compound	case	observed	theory	remark	result
Ni on Si(001)	-	Ni on Si: Schottky barrier for electrons = 0.59 eV (single crystal, (100) face, n-type, I-V), Schottky barrier for holes = 0.51 eV (p-type)	r²SCAN with HSE06 band edges	-	electron barrier 0.53 eV; hole barrier 0.59 eV
C occupying the Si site at the junction of C49 TiSi2(021) with Si(110)	0.6×10¹⁴ cm⁻²	-	r2SCAN meta-GGA	the contact is strongly strained; an idealized interface; this method failed its lab check	segregation energy (from the interior of Si) -0.87 eV; segregation energy (from the interior of C49-TiSi2) -1.48 eV
trigonal SrMg2N2(0001) covered by rhombohedral Sb2Te3(0001)	-	-	r²SCAN+rVV10	-	work of separation 0.50 J/m²; shortest distance across 3.01 Å; interface dipole 0.68 eV
C2/m SrBi2O4(100) on C2/m AlNbO4(110)	-	-	r²SCAN+rVV10 with HSE06 band edges	-	valence offset (film less substrate) 0.54 eV; conduction offset (film less substrate) -1.04 eV
amorphous Mg0.5Nd0.5O0.91N0.23/GaSb	-	-	r2SCAN meta-GGA	a learned potential made the glass; this method failed its lab check	insulator density 5.230 g/cm³; insulator's optical permittivity 4.282
NbPt2 on BAs(001)	-	-	r²SCAN with HSE06 band edges	this method failed its lab check	electron barrier 1.40 eV; hole barrier 0.37 eV
trigonal SnS2(0001)/tetragonal GeO2(110) junction	-	-	r²SCAN+rVV10 with HSE06 band edges	-	valence offset (film less substrate) 1.99 eV; conduction offset (film less substrate) 0.53 eV
orthorhombic InGaN2(010) [wurtzite (10-10)] covered by orthorhombic CuTe(001)	-	-	r²SCAN+rVV10	-	shortest distance across 2.74 Å; interface dipole 0.00 eV